## MgZn3S4 (1 0 2) surface (space group I-42m, no. 121), outermost layer MgZn3S4, subsurface MgZn3S4, from the bulk band edges
HSE06 hybrid DFT results
electron affinity (EA): 3.28 eV

## La2AcHg (space group P4/mmm, no. 123)
r2SCAN meta-GGA results
enthalpy of formation: -0.29 eV atom⁻¹

## Ti3NiIr2GaAl2 (0 1 1) surface (space group Amm2, no. 38), outermost layer TiNiAl, subsurface Al
r2SCAN meta-GGA results
workfunction: 4.51 eV

## Ca2Pd2Ge (1 0 0) surface (space group Fdd2, no. 43), outermost layer CaPd, subsurface CaPd
r2SCAN meta-GGA results
workfunction: 3.12 eV

## Zr0.625Sn0.375O2 (space group Pbcn, no. 60), disordered solid solution
r2SCAN meta-GGA results
enthalpy of formation: -3.00 eV atom⁻¹

## δ-Y2S3 (1 0 -2) surface, outermost layer S, subsurface S and 2 S
r2SCAN meta-GGA results
surface energy γ: 0.48 J m⁻²

## inverse perovskite Ba3PbO (1 0 0) surface, outermost layer Ba2O, subsurface BaPb
r²SCAN+rVV10 results
workfunction: 2.62 eV

## TmMn12 (1 0 1) surface (space group I-4m2, no. 119), outermost layer Mn, subsurface 2 Mn
r2SCAN meta-GGA results
workfunction: 4.08 eV

## BaPtCl6 (space group C2/c, no. 15), O_{Cl} defect, 8f site at (0.2, 0.49, 0.5)
r²SCAN+rVV10 with HSE06 band edges results
zero-phonon energy for hole capture at a centre of charge -1: 2.15 eV
E_rel (h⁺ capture at q = -1): 0.71 eV
avg. phonon energy (h⁺ capture at q = -1): 31 meV
HR factor S, lower limit (h⁺ capture, charge state -1): 22.8
classical barrier for nonradiative hole capture in charge state -1: 0.72 eV
PL peak position for radiative hole capture by the -1 charge state: 1.44 eV

## HgCd7Te8 (space group F-43m), (110) surface, ending in half a plane of Cd4Te4 over HgCd3Te4
r²SCAN+rVV10 results
mean tensile surface stress (τ11 + τ22)/2: 0.2 N/m

## La2O2(SO4) (space group C2/c), N on O's site, site 8f at 0.09 0.37 0.79
r²SCAN with HSE06 band edges results
0–0 transition energy for electron capture starting from charge state 0: 4.91 eV
E_rel (e⁻ capture at q = 0): 1.22 eV
avg. phonon energy (e⁻ capture at q = 0): 84 meV
HR factor S, lower limit (e⁻ capture, charge state 0): 14.6
classical electron capture barrier ΔEb (initial charge 0): 2.80 eV
free-to-bound emission peak (radiative electron capture, initial q = 0): 3.69 eV

## Cu3Zn (1 1 0) surface (space group Pm-3m, no. 221), outermost layer half a layer of Cu, subsurface CuZn
r2SCAN meta-GGA results
mean tensile surface stress (τ11 + τ22)/2: 1.9 N/m

## CuAsO4 (space group C2/m, no. 12), Mo_{As} defect, at the chemical potentials of the host's decomposition phases
r²SCAN+rVV10 with HSE06 band edges results
remark: further charges may be stable
formation energy with the Fermi level at midgap: 0.95 eV

## YCuIn (10-10) surface (space group P-62m, no. 189), outermost layer half a layer of YCuIn, subsurface In
r2SCAN meta-GGA results
surface energy γ: 1.41 J m⁻²

## YV2Al20 (space group Fd-3m, no. 227), Al/Y site exchange, charge: 0
r2SCAN meta-GGA results
formation energy of a close antisite pair: 1.00 eV

## CaPdAl (0 0 1) surface (space group Pbcm, no. 57), outermost layer Al, subsurface CaPd and, on the other side, outermost layer CaPd, subsurface Al
r2SCAN meta-GGA results
γ_avg: 1.13 J m⁻²
mean surface stress (fxx + fyy)/2 (tension positive): 0.8 N/m